| Crystal | System | Method | Remark | Potential energy relative to the slab at rest and the projectile at infinity [eV] |
|---|---|---|---|---|
| fluorinated monoclinic HfO2(-111), with 18.3 F per nm² | one impact of a neutral 5 eV H atom, incident along the normal, aimed at a point 0.1 Å from the highest Hf atom, on a line that passes 0.54 Å from F 1.8 Å above the top and 0.10 Å from Hf at the top, slab at 0 K, at the moment of the greatest force on the projectile | PBEsol on r²SCAN geometries | not checked against measurements; one trajectory, not a mean | 2.64 |
| clean Pt(111) | one impact of a neutral 6.8 eV Xe atom, incident at 30° from the normal, on a line that passes 0.53 Å from Pt at the top and 0.58 Å from Pt 2.3 Å below the top, slab at 0 K, at the moment of the greatest force on the projectile | RPBE on r²SCAN geometries | not checked against measurements; one trajectory, not a mean | 5.20 |
| clean W(100) | one impact of a neutral 15 eV He atom, incident along the normal, on a line that passes 1.27 Å from W at the top and 1.01 Å from W 1.5 Å below the top, slab at 0 K, at the moment of the greatest force on the projectile | DFT (r2SCAN) | not checked against measurements; one trajectory, not a mean | 13.43 |
| (0001) graphite surface | one impact of a neutral 14 eV Ar atom, θi = 45° from the normal, impact parameters b1 = 2.00 Å and b2 = 1.01 Å (both top-layer C), Ts = 0 K, at F_max on the projectile | r²SCAN+rVV10 on r²SCAN geometries | not checked against measurements; one trajectory, not a mean | 5.18 |